When monoclinic Ca2Sc3Sb4 (P2_1/c) is calculated with r2SCAN+rVV10 (remark: metallic, and in good metals electrons carry most of the heat), the K/G is 1.61, the speed of sound (longitudinal) is 4.71 km s⁻¹, the S-wave velocity V_S is 2.75 km s⁻¹, the average elastic wave velocity v_m is 3.05 km s⁻¹, the Debye temperature θ_D is 307 K and the lower limit of lattice thermal conductivity is 0.65 W m-1 K-1.
We ran r²SCAN on Mn3RhAs4 (P2/m) (remark: metallic, and in good metals electrons carry most of the heat) and found that its K/G is 2.06, its speed of sound (longitudinal) is 4.67 km s⁻¹, its S-wave velocity V_S is 2.53 km s⁻¹, its average elastic wave velocity v_m is 2.83 km s⁻¹, its Debye temperature θ_D is 325 K and its lower limit of lattice thermal conductivity is 0.81 W m-1 K-1.
When trigonal MgFeIrO6 (P-31c) is calculated with r2SCAN+U (remark: metallic, and in good metals electrons carry most of the heat), the K/G is 1.91, the speed of sound (longitudinal) is 6.59 km s⁻¹, the S-wave velocity V_S is 3.66 km s⁻¹, the average elastic wave velocity v_m is 4.07 km s⁻¹, the Debye temperature θ_D is 557 K and the lower limit of lattice thermal conductivity is 1.6 W m-1 K-1.
We ran r2SCAN+U on Ba2YCoO5 (P21/c) and found that its K/G is 2.18, its speed of sound (longitudinal) is 5.01 km s⁻¹, its S-wave velocity V_S is 2.68 km s⁻¹, its average elastic wave velocity v_m is 2.99 km s⁻¹, its Debye temperature θ_D is 349 K and its lower limit of lattice thermal conductivity is 0.89 W m-1 K-1.
We ran r2SCAN+rVV10 on trigonal LaY2As3 (P-3m1) (remark: metallic, and in good metals electrons carry most of the heat) and found that its K/G is 1.51, its speed of sound (longitudinal) is 5.09 km s⁻¹, its S-wave velocity V_S is 3.02 km s⁻¹, its average elastic wave velocity v_m is 3.34 km s⁻¹, its Debye temperature θ_D is 335 K and its lower limit of lattice thermal conductivity is 0.70 W m-1 K-1.
When MgHfZn2 (P4/mmm) is calculated with r²SCAN (remark: metallic, and in good metals electrons carry most of the heat), the K/G is 1.64, the speed of sound (longitudinal) is 4.62 km s⁻¹, the S-wave velocity V_S is 2.68 km s⁻¹, the average elastic wave velocity v_m is 2.98 km s⁻¹, the Debye temperature θ_D is 342 K and the lower limit of lattice thermal conductivity is 0.83 W m-1 K-1.
When orthorhombic GdY7O12 (I2_12_12_1) is calculated with r²SCAN, the K/G is 2.27, the speed of sound (longitudinal) is 6.61 km s⁻¹, the S-wave velocity V_S is 3.48 km s⁻¹, the average elastic wave velocity v_m is 3.89 km s⁻¹, the Debye temperature θ_D is 470 K and the lower limit of lattice thermal conductivity is 1.2 W m-1 K-1.
When tetragonal MnFeIr4Ga2 (P4/mmm) is calculated with r²SCAN (remark: metallic, and in good metals electrons carry most of the heat), the K/G is 2.32, the speed of sound (longitudinal) is 5.04 km s⁻¹, the S-wave velocity V_S is 2.64 km s⁻¹, the average elastic wave velocity v_m is 2.95 km s⁻¹, the Debye temperature θ_D is 366 K and the lower limit of lattice thermal conductivity is 1.0 W m-1 K-1.
We ran r²SCAN on orthorhombic Ca3Pd2Ag (Cmmm) (remark: metallic, and in good metals electrons carry most of the heat) and found that its K/G is 2.19, its speed of sound (longitudinal) is 4.01 km s⁻¹, its S-wave velocity V_S is 2.14 km s⁻¹, its average elastic wave velocity v_m is 2.39 km s⁻¹, its Debye temperature θ_D is 251 K and its lower limit of lattice thermal conductivity is 0.58 W m-1 K-1.
When triclinic La2Ti3O9 (P-1) is calculated with r²SCAN, the K/G is 3.35, the speed of sound (longitudinal) is 6.02 km s⁻¹, the S-wave velocity V_S is 2.78 km s⁻¹, the average elastic wave velocity v_m is 3.13 km s⁻¹, the Debye temperature θ_D is 394 K and the lower limit of lattice thermal conductivity is 1.2 W m-1 K-1.
When Mg4Sb2O9 (P-1) is calculated with r²SCAN, the K/G is 1.79, the speed of sound (longitudinal) is 7.30 km s⁻¹, the S-wave velocity V_S is 4.13 km s⁻¹, the average elastic wave velocity v_m is 4.59 km s⁻¹, the Debye temperature θ_D is 617 K and the lower limit of lattice thermal conductivity is 1.8 W m-1 K-1.
When monoclinic C2H8N8O6Sr (C2/c) is calculated with r2SCAN+rVV10, the K/G is 3.47, the speed of sound (longitudinal) is 4.79 km s⁻¹, the S-wave velocity V_S is 2.18 km s⁻¹, the average elastic wave velocity v_m is 2.46 km s⁻¹, the Debye temperature θ_D is 342 K and the lower limit of lattice thermal conductivity is 1.1 W m-1 K-1.
When triclinic BaMgZn2F8 (P-1) is calculated with r²SCAN, the K/G is 2.19, the speed of sound (longitudinal) is 4.50 km s⁻¹, the S-wave velocity V_S is 2.40 km s⁻¹, the average elastic wave velocity v_m is 2.68 km s⁻¹, the Debye temperature θ_D is 330 K and the lower limit of lattice thermal conductivity is 0.89 W m-1 K-1.
We ran r²SCAN on La4IrSi3 (Pmm2) (remark: metallic, and in good metals electrons carry most of the heat) and found that its K/G is 2.74, its speed of sound (longitudinal) is 3.91 km s⁻¹, its S-wave velocity V_S is 1.94 km s⁻¹, its average elastic wave velocity v_m is 2.18 km s⁻¹, its Debye temperature θ_D is 220 K and its lower limit of lattice thermal conductivity is 0.50 W m-1 K-1.
When Pd3P2Se6S2 (P-3m1) is calculated with r2SCAN+rVV10, the K/G is 1.83, the speed of sound (longitudinal) is 2.60 km s⁻¹, the S-wave velocity V_S is 1.46 km s⁻¹, the average elastic wave velocity v_m is 1.63 km s⁻¹, the Debye temperature θ_D is 166 K and the lower limit of lattice thermal conductivity is 0.36 W m-1 K-1.
When trigonal BaMg2P2 (P-3m1) is calculated with r2SCAN+rVV10, the K/G is 1.35, the speed of sound (longitudinal) is 5.81 km s⁻¹, the S-wave velocity V_S is 3.55 km s⁻¹, the average elastic wave velocity v_m is 3.92 km s⁻¹, the Debye temperature θ_D is 399 K and the lower limit of lattice thermal conductivity is 0.84 W m-1 K-1.
When tetragonal BaCo8P4 (I4/m) is calculated with r²SCAN (remark: metallic, and in good metals electrons carry most of the heat), the K/G is 1.91, the speed of sound (longitudinal) is 6.03 km s⁻¹, the S-wave velocity V_S is 3.35 km s⁻¹, the average elastic wave velocity v_m is 3.73 km s⁻¹, the Debye temperature θ_D is 469 K and the lower limit of lattice thermal conductivity is 1.3 W m-1 K-1.
When orthorhombic Hf3Ti3Al2 (Pmmm) is calculated with r²SCAN (remark: metallic, and in good metals electrons carry most of the heat), the K/G is 1.64, the speed of sound (longitudinal) is 4.78 km s⁻¹, the S-wave velocity V_S is 2.77 km s⁻¹, the average elastic wave velocity v_m is 3.08 km s⁻¹, the Debye temperature θ_D is 347 K and the lower limit of lattice thermal conductivity is 0.82 W m-1 K-1.
We ran r2SCAN+rVV10 on orthorhombic Ba3PtS2 (Immm) and found that its K/G is 1.83, its speed of sound (longitudinal) is 3.68 km s⁻¹, its S-wave velocity V_S is 2.07 km s⁻¹, its average elastic wave velocity v_m is 2.30 km s⁻¹, its Debye temperature θ_D is 215 K and its lower limit of lattice thermal conductivity is 0.43 W m-1 K-1.
We ran r²SCAN on tetragonal Ta2ZnGa2Al3 (P-4m2) (remark: metallic, and in good metals electrons carry most of the heat) and found that its K/G is 1.35, its speed of sound (longitudinal) is 5.68 km s⁻¹, its S-wave velocity V_S is 3.47 km s⁻¹, its average elastic wave velocity v_m is 3.83 km s⁻¹, its Debye temperature θ_D is 458 K and its lower limit of lattice thermal conductivity is 1.1 W m-1 K-1.
When SrCa2GeN (P4/mmm) is calculated with r²SCAN (remark: metallic, and in good metals electrons carry most of the heat), the K/G is 1.42, the speed of sound (longitudinal) is 5.46 km s⁻¹, the S-wave velocity V_S is 3.29 km s⁻¹, the average elastic wave velocity v_m is 3.64 km s⁻¹, the Debye temperature θ_D is 376 K and the lower limit of lattice thermal conductivity is 0.81 W m-1 K-1.
We ran r2SCAN+rVV10 on rhombohedral RbTmS2 (R-3m) and found that its K/G is 1.59, its speed of sound (longitudinal) is 4.32 km s⁻¹, its S-wave velocity V_S is 2.53 km s⁻¹, its average elastic wave velocity v_m is 2.80 km s⁻¹, its Debye temperature θ_D is 281 K and its lower limit of lattice thermal conductivity is 0.59 W m-1 K-1.
When tetragonal Ti2Pd3Au (P4mm) is calculated with r²SCAN (remark: metallic, and in good metals electrons carry most of the heat), the K/G is 3.16, the speed of sound (longitudinal) is 4.84 km s⁻¹, the S-wave velocity V_S is 2.28 km s⁻¹, the average elastic wave velocity v_m is 2.57 km s⁻¹, the Debye temperature θ_D is 306 K and the lower limit of lattice thermal conductivity is 0.84 W m-1 K-1.
We ran r²SCAN on cubic Ho3Ni6Si2 (Im-3m) (remark: metallic, and in good metals electrons carry most of the heat) and found that its K/G is 1.73, its speed of sound (longitudinal) is 5.06 km s⁻¹, its S-wave velocity V_S is 2.89 km s⁻¹, its average elastic wave velocity v_m is 3.21 km s⁻¹, its Debye temperature θ_D is 389 K and its lower limit of lattice thermal conductivity is 1.0 W m-1 K-1.